At the PET-MAD-S 1.6 (machine-learned potential) level, Cd₄GeS₅ (I4/mmm) shows a ΔHf of -0.64 eV/atom. At the MS2 level, FeMo₂Mn (F4̄3m) (remark: doubtful) shows a ΔHf of 0.14 eV/atom. According to PET-MAD-S 1.6 (machine-learned potential), LaPd2B2C (I4/mmm) has a ΔHf of -0.61 eV/atom. At the HSE06 hybrid DFT level, Ag₂InBSe₄ (I4̄) shows a ΔHf of -0.35 eV/atom.